Computed values

Within r²SCAN, Sc$_2$PdPtGa$_4$ (Amm2) is found to have a Bader volume averaged over Sc sites of 11.5 Å^3, a Bader volume averaged over Pd sites of 21.2 Å^3, a Bader volume averaged over Pt sites of 24.3 Å^3 and a Bader volume averaged over Ga sites of 16.5 Å^3.
Within r²SCAN+rVV10, NbI$_5$ (niobium pentaiodide) (P$\bar{1}$) is found to have a Bader volume averaged over Nb sites of 14.3 Å^3 and a Bader volume averaged over I sites of 43.3 Å^3.
Within r²SCAN, Rb$_2$Ge$_4$O$_7$ (P$\bar{3}$m1) is found to have a Bader volume averaged over Rb sites of 24.2 Å^3, a Bader volume averaged over Ge sites of 15.4 Å^3 and a Bader volume averaged over O sites of 16.2 Å^3.
Hf$_3$TaN$_2$ (Cmcm) was studied in r²SCAN, where its Bader volume averaged over Hf sites equals 15.4 Å^3, its Bader volume averaged over Ta sites equals 20.6 Å^3 and its Bader volume averaged over N sites equals 11.0 Å^3.
LiSrScBr6 (P-31c) was studied in r²SCAN+rVV10, where its Bader volume averaged over Li sites equals 3.8 Å^3, its Bader volume averaged over Sr sites equals 19.8 Å^3, its Bader volume averaged over Sc sites equals 10.4 Å^3 and its Bader volume averaged over Br sites equals 38.8 Å^3.
BaLaON (Pmc2$_1$) was studied in r²SCAN, where its Bader volume averaged over Ba sites equals 28.8 Å^3, its Bader volume averaged over La sites equals 24.0 Å^3, its Bader volume averaged over O sites equals 19.2 Å^3 and its Bader volume averaged over N sites equals 22.0 Å^3.
SrMgAu (P$\bar{6}$2m) was studied in r²SCAN, where its Bader volume averaged over Sr sites equals 20.4 Å^3, its Bader volume averaged over Mg sites equals 11.9 Å^3 and its Bader volume averaged over Au sites equals 47.1 Å^3.
Within r²SCAN+rVV10, CaSn$_3$Te$_4$ (Cmmm) is found to have a Bader volume averaged over Ca sites of 15.0 Å^3, a Bader volume averaged over Sn sites of 25.8 Å^3 and a Bader volume averaged over Te sites of 41.1 Å^3.